Q: What does transition-state theory on r2SCAN+rVV10 give for the reaction MoCl5 → MoCl4* + Cl* at a full inhibitor layer of trimethoxy(phenyl)silane (bound by SiPh(OMe)3 → SiC9H13O3* + ½ H2; 1.3 per nm²), less one molecule per cell, on clean Mo(110) surface (supercell area 1.54 nm², p_gas = 10 Pa) (remark: not checked against measurements; an upper limit; with estimated vibrations)?
A: The log10 of the reactive sticking coefficient at 400 °C is 0.0.

Task: estimate the transition-state theory on optB88-vdW//r2SCAN+rVV10 result for the reaction N-H* + MoO2(acac)2 → N-MoO2(acac)* + Hacac (MoO2(acac)2 = bis(acetylacetonato)dioxomolybdenum) at a full inhibitor layer of acetylacetone (enol) (bound by Hacac + NH2* → C5H7O2* + NH3; 3.4 per nm²) on a-Si3N4 slab terminated by NH2 (4.3 nm⁻²) and NH (4.3 nm⁻²) (supercell area 1.16 nm², p_gas = 10 Pa) (remark: not checked against measurements; from a constrained structure, not a true saddle; its edge-sharing tetrahedra may be unusually reactive; one patch of a glass that a learned potential made; the slab has a lower form; with estimated vibrations).
Answer: log10 of the reactive sticking coefficient at 250 °C -40.0

Q: What does transition-state theory on r2SCAN+rVV10 give for the reaction RuO4 → RuO3* + O* at a full inhibitor layer of thiophene (bound by thiophene → C4H3S* + ½ H2; 3.9 per nm²), less one molecule per cell, on pristine TiN(100) (supercell area 1.78 nm², p_gas = 10 Pa) (remark: not checked against measurements; an unconfirmed saddle; its electronic state is in doubt; other bonds change too; with estimated vibrations)?
A: The log10 of the reactive sticking coefficient at 250 °C is 0.0.

Task: estimate the transition-state theory on r2SCAN+rVV10 result for the reaction [C4H10O3Si]H* + MoCl5 → [C4H10O3Si]MoCl4* + HCl at a full inhibitor layer of butyltrihydroxysilane (bound by Si(nBu)(OH)3 → SiC4H11O3* + ½ H2; 5.4 per nm²), less one molecule per cell, on clean W(110) surface (supercell area 1.48 nm², p_gas = 10 Pa) (remark: not checked against measurements; an unconfirmed saddle; each molecule is taken to wait as the bound ion; the reference layer relaxed to a lower form; with estimated vibrations).
Answer: log10 of the reactive sticking coefficient at 400 °C 0.0